Simulation summary

* PdBiS (P213), Cl substituting for S, 1 in 8: HSE06 substitution energy -0.13 eV
* Y1 Zn3 (Pnma, No. 62): BEEF-vdW density of states within about 0.4 eV of the Fermi level 0.490 states/eV per atom
* As2 Mg1 Ni4 (P4_2/mnm, No. 136), (001) slab, 9.1 Å thick film: r2SCAN density of states within about 0.2 eV of the Fermi level 0.744 states/eV per atom
* As1 Nb1 P2 Ta2 (Amm2, No. 38), (010) slab, 19.9 Å thick film: r2SCAN density of states within about 0.2 eV of the Fermi level 0.255 states/eV per atom
* Cd2 S3 Te3 Zn4 (P3m1, No. 156): HISS theoretical widest gap near the Fermi level 1.167 eV, theoretical gap between filled and empty levels 1.167 eV
* S3 Sc1 Zr1 (P-6c2, No. 188): PBEsol bulk modulus 46 GPa
* ZnHg3S2Se2 (C2): r2SCAN (remark: doubtful: it includes the strain energy of another functional's geometry) formation energy -0.42 eV per atom
* Al3 Cu4 W1 (P4/mmm, No. 123), (110) slab, 7.8 Å thick film: PBEsol density of states within about 0.2 eV of the Fermi level 0.251 states/eV per atom
* As3 Ga4 In1 N2 (R3m, No. 160), (11-20) slab, 3.7 Å thick film: HSEsol theoretical smallest direct gap 2.560 eV
* tricobalt tetraselenide (I4_1/amd, No. 141), P dopant on a Se site, 1 out of 16: SCAN+rVV10 (remark: doubtful: it includes the strain energy of another functional's geometry) substitution energy 0.46 eV
* Hf5 S3 Zr1 (R3, No. 146): N12 volume 18.6 Å³ per atom
* Ga1 Ge3 Te4 Y8 (R-3m, No. 166), Si dopant on a Ge site, 1 out of 6: MACE-MPA-0 (machine-learned potential) substitution energy 0.38 eV
* Cu2Sb-type manganese aluminum germanide, Si dopant on a Ge site, 1 out of 8: PBEsol substitution energy -0.33 eV
* Ag1 Cl3 Na2 (I4/mmm, No. 139): PBEsol (remark: without LO-TO splitting) highest zone-center phonon frequency 197 cm⁻¹
* Sc4Ir7Ge6 (Im-3m), W substituting for Sc, 1 in 8: PBEsol substitution energy 3.93 eV
* Cu2 Hf1 Se3 (P2_1/m, No. 11), neutral Se vacancy (next to 3 Cu and 1 Hf), 24-atom supercell, referenced to the pure elements: HSE06+D3(BJ) (remark: doubtful: it includes the strain energy of another functional's geometry) formation energy 3.76 eV